Calculated properties

LAK gives D024 TiPt3 (P63/mmc) (r2SCAN structure) a mean Fermi velocity of 3.65 ×10⁵ m/s.

r²SCAN+SOC gives tetragonal Pt5SnP (P4/mmm) (r2SCAN structure) (remark: the lattice has imaginary phonons at 295 K in one or more functionals) a mean Fermi velocity of 5.60 ×10⁵ m/s.